We ran transition-state theory on RPBE//r²SCAN+rVV10 on the etch step (*O)2SiCl2 + Cl2(g) → (*O)SiCl3 + *OCl (Cl2 breaking the Si-O back bond; once the site has reacted with 1 HCl) on hydroxylated α-cristobalite SiO2(101) (4.9 OH/nm², single silanols) (A_cell = 1.63 nm²) (remark: r2SCAN+rVV10 missed its lab check on barriers; a lower path may exist; this method's largest rise lies between other states) and found that its log10 of the reaction rate per free site in s⁻¹ from the gas phase at 1 Torr and 25 °C is -45.2, its log10 of the reaction rate per free site in s⁻¹ from the gas phase at 1 Torr and 250 °C is -25.1 and its log10 of the reaction rate per free site in s⁻¹ from the gas phase at 1 Torr and 600 °C is -14.2.